Simulation summary

According to r2SCAN, a strontium titanium oxide(10-11) slab [R-3c, rhombohedral] (terminated by a half layer of SrO over O) has a surface energy per unit area of 1.40 J m⁻².
At the r2SCAN level, the (10-14) surface of ilmenite CdSnO3 [R-3] (ending in O over 2 O, from the bulk band edges) shows a conduction band minimum below the vacuum level of 5.66 eV.
According to HSE06, the (110) surface of La2NiO3F2 [Cccm] (ending in half a plane of Ni over F, from the bulk band edges) has a VBM depth below vacuum of 5.13 eV.
At the r2SCAN with HSE06 band edges level, Cr<sub>Sn</sub> in BeSnP<sub>2</sub> [I-42d, tetragonal] (at the chemical potential limit most favorable to the defect) (remark: further charges may be stable) shows a defect formation energy with E<sub>F</sub> halfway between the VBM and CBM of 1.51 eV.
According to HSE06, a randomly mixed alloy of Sn<sub>0.5</sub>Ge<sub>0.5</sub>S [Pnma, orthorhombic] has a bandgap to the zone-center conduction band edge of 1.65 eV, an energy gap E<sub>g</sub> from the VBM to the CB valley at k ≈ (0, 0.48, 0.09) of 1.69 eV and an energy gap E<sub>g</sub> from the VBM to the CB valley at k ≈ (0, 0.38, 0.22) of 1.70 eV.
At the r2SCAN level, the Ag_Sc + Sc_Ag antisite pair in ScAg<sub>4</sub> [I4/m, tetragonal] (charge: 0) shows a close anti-site pair energy of 1.34 eV.
At the r2SCAN+rVV10 with HSE06 band edges level, Tm<sub>Sb</sub> in CsSbPo<sub>2</sub> [P2<sub>1</sub>/c, monoclinic] (at the chemical potential limit most favorable to the defect) shows a defect formation energy with E<sub>F</sub> halfway between the VBM and CBM of 0.81 eV.
At the r2SCAN with HSE06 band edges level, K on Ba's site in BaZn2(PO4)2 [P21/c] (remark: further charges may be stable) shows a (0/−1) level relative to the valence band maximum of 1.63 eV and a (0/−1) level's depth below the conduction band minimum of 4.48 eV.
At the r2SCAN with HSE06 band edges level, Ga on Si's site in beta-MoSi2 [P6222] (in the growth that favours it most) (remark: Its formation energy is below zero at every Fermi level, so either the crystal takes up this defect in bulk, or a competing phase that would limit it isn't listed) shows a defect formation energy with E<sub>F</sub> halfway between the VBM and CBM of -0.46 eV.
At the r2SCAN with HSE06 band edges level, V<sub>In</sub> in tetragonal indium sulphide (crystallographic site 8e, x/a = 0, y/b = 0.25, z/c = 0.2) shows a zero-phonon line (ZPL) for hole capture at q = +2 of 1.04 eV and a Franck–Condon shift for hole capture at charge +2 of 1.15 eV.
At the r2SCAN+rVV10 level, cristobalite-like germanium diselenide [I-42d, tetragonal] shows a heat of formation of -0.30 eV/atom. Experiment gives GeSe2 (phase not stated) a formation enthalpy of -90 kJ/mol (298 K).
According to r2SCAN+rVV10 with HSE06 band edges, N on S's site in Si2Se3S [Cm] (in the growth that favours it most) (remark: further charges may be stable) has a formation energy at the VBM for charge state 0 of 2.46 eV and a formation energy at the VBM for charge state -1 of 3.73 eV.